First-principles data

Q: What does DD-RSH-CAM with spin-orbit coupling give for tetragonal Rb3Tl2Cl5 in P4/mmm?
A: The theoretical excess of the smallest direct bandgap over the fundamental bandgap at the DD-RSH-CAM level is 0.26 eV.

Task: estimate the DD-RSH-CAM with spin-orbit coupling result for MgIn2Se4 in Fd-3m.
Answer: theoretical excess of the smallest direct bandgap over the fundamental bandgap at the DD-RSH-CAM level 0.00 eV

Q: What does DD-RSH-CAM with spin-orbit coupling give for tetragonal Zn2SeBr2 in P-4m2?
A: The theoretical excess of the smallest direct bandgap over the fundamental bandgap at the DD-RSH-CAM level is 0.00 eV.

Q: What does DD-RSH-CAM with spin-orbit coupling give for SbPI6 in R3?
A: The theoretical excess of the smallest direct bandgap over the fundamental bandgap at the DD-RSH-CAM level is 0.18 eV.

Task: estimate the DD-RSH-CAM with spin-orbit coupling result for monoclinic Rb2H2TeSe in C2/m.
Answer: theoretical excess of the smallest direct bandgap over the fundamental bandgap at the DD-RSH-CAM level 0.00 eV

Q: What does DD-RSH-CAM with spin-orbit coupling give for trigonal ordered Ga0.5Al0.5Cl3 in P312?
A: The theoretical excess of the smallest direct bandgap over the fundamental bandgap at the DD-RSH-CAM level is 0.04 eV.

Task: estimate the DD-RSH-CAM with spin-orbit coupling result for orthorhombic BaH2TeO2F4 in Pmn2_1.
Answer: theoretical excess of the smallest direct bandgap over the fundamental bandgap at the DD-RSH-CAM level 0.03 eV

Task: estimate the DD-RSH-CAM result for triclinic C6H4O4N4 in P-1.
Answer: theoretical excess of the smallest direct bandgap over the fundamental bandgap at the DD-RSH-CAM level 0.18 eV